tetragonal Ta3Mo2Rh (space group P4/mmm) was studied in MACE-MPA-0 (machine-learned potential), where its incompressibility equals 251 GPa. Within PET-MAD-S 1.6 (machine-learned potential), cubic BaSr3Po4 (space group Pm-3m) is found to have an incompressibility of 33 GPa. monoclinic LaYFe2CSi2 (space group Cm) was studied in PET-OMat-S (machine-learned potential), where its incompressibility equals 104 GPa. Sb4SiS8 (space group F-43m) was studied in PBEsol, where its incompressibility equals 42 GPa. Within r²SCAN, hexagonal CdYCu (space group P-62m) is found to have an incompressibility of 79 GPa. tetragonal Hg2PoTe (space group P4/mmm) was studied in PET-MAD-S 1.6 (machine-learned potential), where its incompressibility equals 50 GPa. monoclinic InAl2As2Sb (space group Cm) was studied in PBEsol (remark: doubtful: it relaxed to a cell whose proportions differ from the given one's by over 8%), where its incompressibility equals 60 GPa. Pb2CGe (space group R3m) was studied in PET-MAD-S 1.6 (machine-learned potential), where its incompressibility equals 54 GPa. Within PET-OMat-S (machine-learned potential), tetragonal Ti4Fe5Ga (space group P4/mmm) is found to have an incompressibility of 176 GPa. Within r²SCAN, Y2Co2Ga (space group P4/mbm) (remark: doubtful: it relaxed to a cell whose proportions differ from the given one's by over 8%) is found to have an incompressibility of 71 GPa. Within MACE-MPA-0 (machine-learned potential), tetragonal Mg4NiCu (space group P4/mcc) is found to have an incompressibility of 54 GPa. Within PET-OMat-S+D3(BJ) (machine-learned potential), AlGa2Se3 (space group P-1) is found to have an incompressibility of 27 GPa. rhombohedral ZrTiPt2Si2 (space group R3m) was studied in PET-MAD-S 1.6 (machine-learned potential), where its incompressibility equals 171 GPa. Within PBEsol, tetragonal MnFe2MgN (space group P4/mmm) is found to have an incompressibility of 196 GPa. Within SevenNet-0+D3(BJ) (machine-learned potential), monoclinic Sn3Pt2S10 (space group C2/m) is found to have an incompressibility of 29 GPa. Within PBEsol, Ta4AlB10 (space group P6/mmm) is found to have an incompressibility of 273 GPa.